DFT results

r²SCAN run on trigonal Dy2O2Se (space group P-3m1) finished: formation enthalpy = -3.46 eV per atom
r2SCAN+rVV10 run on orthorhombic K5NaO2Cl2 (space group Amm2) finished: lowest zone-centre optical mode frequency = 32 1/cm, maximum phonon frequency ω_max at Γ (with NAC) = 430 1/cm
r²SCAN run on orthorhombic YPdIn2 (space group Cmcm) finished: total solar absorptance of a smooth, flat surface = 43 %, quasi-static Q_LSPR (−ε1/ε2) at 633 nm = 0.19, optical reflectance for 633 nm light = 56 %, luminous transmittance in daylight (10 nm film) = 26 %, difference in %R between polarizations (λ = 633 nm) = 9 points, average interband ε2 from 800 to 2500 nm = 30.1
PBEsol, quasi-harmonic to first order run on B2 LuPd finished: PBEsol coefficient of linear thermal expansion (CLTE) at 300 K, averaged over the three axes = 12.7 ×10⁻⁶ K⁻¹, average linear thermal expansion coefficient from 300 to 1000 K calculated with PBEsol = 13.0 ×10⁻⁶ K⁻¹, PBEsol Grüneisen parameter γ at 300 K = 2.00, PBEsol thermal pressure coefficient at 300 K = 4.24 MPa/K